Calculated properties

Q: What does r2SCAN+rVV10 give for a single Al atom adsorbed on Mo(110)?
A: The distance to the closest Mo atom at the transition state for the easiest surface hop is 2.54 Å, the Δz from the clean surface's topmost atom, at the saddle point of the hop with the lowest activation energy is 2.03 Å, the QTAIM (Bader) charge at the saddle point of the lowest-barrier hop is 0.58 e and the Hirshfeld spin moment (absolute value) of the diffusing adatom at the top of the lowest hopping barrier is 0.00 μ_B.